Simulation summary

| Formula | Symmetry | Theory | Remark | Result |
|---|---|---|---|---|
| RhPS | Pca21 | r2SCAN | signs depend on the cell's orientation | r33 (electronic contribution) -0.45 pm/V; r23 (electronic contribution) 0.18 pm/V; r13 (electronic contribution) 0.33 pm/V; r51 (electronic contribution) 0.33 pm/V; r42 (electronic contribution) 0.18 pm/V |
| WMo<sub>2</sub>S<sub>6</sub> | P-6m2, no. 187 | r²SCAN and r²SCAN+rVV10 | signs depend on the cell's orientation | r22 (electronic contribution) 0.14 pm/V |
| behoite (beryllium hydroxide) | - | r2SCAN | signs depend on the cell's orientation | r63 (electronic contribution) 0.28 pm/V; r41 (electronic contribution) 0.28 pm/V; r52 (electronic contribution) 0.28 pm/V |
| CuPt-ordered Ga2AsP | R3m | r2SCAN | signs depend on the cell's orientation | r33 (electronic contribution) -2.80 pm/V; r22 (electronic contribution) 1.99 pm/V; r13 (electronic contribution) 1.42 pm/V; r51 (electronic contribution) 1.42 pm/V |
| cadmium sulfide | R3m, no. 160 | r²SCAN and r²SCAN+rVV10 | signs depend on the cell's orientation | r33 (electronic contribution) -1.98 pm/V; r13 (electronic contribution) 1.04 pm/V; r51 (electronic contribution) 1.04 pm/V; r22 (electronic contribution) 0.84 pm/V |
| zinc selenide | R3m, no. 160 | r2SCAN | signs depend on the cell's orientation | r33 (electronic contribution) -2.53 pm/V; r13 (electronic contribution) 1.20 pm/V; r51 (electronic contribution) 1.19 pm/V; r22 (electronic contribution) 0.63 pm/V |
| Sr<sub>2</sub>Ag<sub>2</sub>TeSeF<sub>2</sub> | P4mm, no. 99 | r2SCAN | signs depend on the cell's orientation | r13 (electronic contribution) -0.32 pm/V; r33 (electronic contribution) -0.46 pm/V; r51 (electronic contribution) -0.41 pm/V |
| Sr<sub>6</sub>Ta<sub>2</sub>O<sub>11</sub> | P1, no. 1 | r2SCAN | signs depend on the cell's orientation | r22 (electronic contribution) -0.18 pm/V; r21 (electronic contribution) -0.07 pm/V; r62 (electronic contribution) -0.07 pm/V; r61 (electronic contribution) -0.06 pm/V; r32 (electronic contribution) 0.16 pm/V; r23 (electronic contribution) 0.04 pm/V |
| triclinic bikitaite (LiAlSi<sub>2</sub>O<sub>6</sub>·H<sub>2</sub>O) | - | r2SCAN | signs depend on the cell's orientation | r11 (electronic contribution) 0.30 pm/V; r53 (electronic contribution) -0.09 pm/V; r31 (electronic contribution) -0.09 pm/V; r63 (electronic contribution) -0.01 pm/V; r23 (electronic contribution) 0.08 pm/V; r41 (electronic contribution) -0.01 pm/V |
| strontium zinc oxysulfide | Cmc2<sub>1</sub>, no. 36 | r2SCAN | signs depend on the cell's orientation | r33 (electronic contribution) -0.56 pm/V; r23 (electronic contribution) 0.07 pm/V; r51 (electronic contribution) 0.20 pm/V; r13 (electronic contribution) 0.17 pm/V; r42 (electronic contribution) 0.07 pm/V |
| potassium hydrogen cyanamide | P2<sub>1</sub>2<sub>1</sub>2<sub>1</sub>, no. 19 | r²SCAN and r²SCAN+rVV10 | signs depend on the cell's orientation | r41 (electronic contribution) -0.13 pm/V; r63 (electronic contribution) -0.13 pm/V; r52 (electronic contribution) -0.13 pm/V |
| HfTa(PO<sub>4</sub>)<sub>3</sub> | R3c, no. 161 | r2SCAN | signs depend on the cell's orientation | r33 (electronic contribution) 0.64 pm/V; r22 (electronic contribution) -0.34 pm/V; r13 (electronic contribution) -0.20 pm/V; r51 (electronic contribution) -0.21 pm/V |
| BaSrGa<sub>4</sub>O<sub>8</sub> | Imm2, no. 44 | r2SCAN | signs depend on the cell's orientation | r42 (electronic contribution) -0.46 pm/V; r13 (electronic contribution) -0.24 pm/V; r33 (electronic contribution) 0.74 pm/V; r51 (electronic contribution) -0.23 pm/V; r23 (electronic contribution) -0.45 pm/V |
| MgGa2SnAs4 | I-42m | r²SCAN and r²SCAN+rVV10 | signs depend on the cell's orientation | r63 (electronic contribution) -4.03 pm/V; r41 (electronic contribution) -3.92 pm/V |
| beta-copper(I) thiocyanate | P6<sub>3</sub>mc, no. 186 | r2SCAN | signs depend on the cell's orientation | r33 (electronic contribution) 3.86 pm/V; r13 (electronic contribution) -1.84 pm/V; r51 (electronic contribution) -1.11 pm/V |
| Sn<sub>2</sub>IF<sub>3</sub> | C222<sub>1</sub>, no. 20 | r2SCAN | signs depend on the cell's orientation | r41 (electronic contribution) -0.07 pm/V; r52 (electronic contribution) -0.05 pm/V; r63 (electronic contribution) -0.06 pm/V |
| Y<sub>2</sub>GeMoO<sub>8</sub> | I-4, no. 82 | r2SCAN | signs depend on the cell's orientation | r41 (electronic contribution) -0.66 pm/V; r63 (electronic contribution) -0.61 pm/V; r51 (electronic contribution) -0.28 pm/V; r13 (electronic contribution) -0.26 pm/V |
| half-Heusler HfPdSn | - | r2SCAN | signs depend on the cell's orientation | r41 (electronic contribution) 1.69 pm/V |
| Sr<sub>3</sub>LaNb<sub>3</sub>O<sub>12</sub> | R3, no. 146 | r2SCAN | signs depend on the cell's orientation | r11 (electronic contribution) -0.29 pm/V; r33 (electronic contribution) 0.41 pm/V; r51 (electronic contribution) 0.20 pm/V; r22 (electronic contribution) -0.07 pm/V; r13 (electronic contribution) 0.17 pm/V; r41 (electronic contribution) 0.00 pm/V |
| InAl<sub>2</sub>As<sub>3</sub> | Cc, no. 9 | r²SCAN and r²SCAN+rVV10 | signs depend on the cell's orientation | r33 (electronic contribution) -2.59 pm/V; r21 (electronic contribution) -1.81 pm/V; r62 (electronic contribution) -1.82 pm/V; r11 (electronic contribution) 1.78 pm/V; r23 (electronic contribution) 1.27 pm/V; r42 (electronic contribution) 1.29 pm/V |
| stannite-type CuZn<sub>2</sub>InS<sub>4</sub> | - | r2SCAN | signs depend on the cell's orientation | r63 (electronic contribution) -0.47 pm/V; r41 (electronic contribution) -0.48 pm/V |
| AgCd<sub>2</sub>InS<sub>4</sub> | I-42m, no. 121 | r²SCAN and r²SCAN+rVV10 | signs depend on the cell's orientation | r63 (electronic contribution) 1.44 pm/V; r41 (electronic contribution) 1.46 pm/V |
| Ba4SnTe5 | I4 | r²SCAN and r²SCAN+rVV10 | signs depend on the cell's orientation | r33 (electronic contribution) -3.99 pm/V; r51 (electronic contribution) -0.84 pm/V; r13 (electronic contribution) -0.80 pm/V; r41 (electronic contribution) 0.00 pm/V |
| KZn2BO3Cl2 | R32 | r2SCAN | signs depend on the cell's orientation | r11 (electronic contribution) -0.42 pm/V; r41 (electronic contribution) 0.00 pm/V |